Simulation summary

With HSE06, we obtain for ordered In0.25Al0.75P (110) (P-43m) (P-terminated, with 2 Al beneath, from the bulk band edges) an electron affinity of 3.73 eV. With HSE06, we obtain for tetragonal Cr2CuO4 (001) (I4_1/amd) (Cu-terminated, with Cr2O4 beneath, from the bulk band edges) an electron affinity of 3.76 eV. With r2SCAN+rVV10, we obtain for 3R-TaSe2 (0001) (Se-terminated, with Ta beneath, from the bulk band edges) an electron affinity of 5.42 eV. With HSE06, we obtain for SnNiTeO6 (0001) (P-31c) (terminated by 3 O, with NiTe beneath, from the bulk band edges) an electron affinity of 7.72 eV. With r²SCAN, we obtain for Sr4LiSi4N8F (110) (P4nc) (terminated by half a plane of N, with Si beneath, from the bulk band edges) an electron affinity of 1.40 eV. Calculations on the (001) surface of MgZnSi2As4 (I-4) (ending in half a plane of As over ZnSi, from the bulk band edges) with HSE06 yield an electron affinity of 3.95 eV. Calculations on MnSrAsF (101) (P4/nmm) (Sr-terminated, with MnF beneath, from the bulk band edges) with r²SCAN yield an electron affinity of 1.41 eV. Calculations on AgBSe2 (001) (P-1) (Se-terminated, with Se and B beneath, from the bulk band edges) with HSE06 yield an electron affinity of 4.07 eV. Calculations on Cu3Ga2Se6O18 (001) (P2_1/c) (terminated by O (out of SeO), with half a plane of O, Se (out of SeO) and 2 O beneath, from the bulk band edges) with r²SCAN yield an electron affinity of 6.27 eV. Calculations on the (10-1) surface of Ni5O6 (C2/m) (ending in Ni5O6 over Ni5O6, from the bulk band edges) with HSE06 yield an electron affinity of 4.40 eV. Calculations on the (101) surface of BaTm2S4 (Pnma) (ending in S over Tm, from the bulk band edges) with r2SCAN+rVV10 (remark: 4f levels left out) yield an electron affinity of 4.03 eV. Calculations on MoFeO4 (010) (P2/c) (terminated by 2 O, with Mo beneath, from the bulk band edges) with r2SCAN+U yield an electron affinity of 5.72 eV.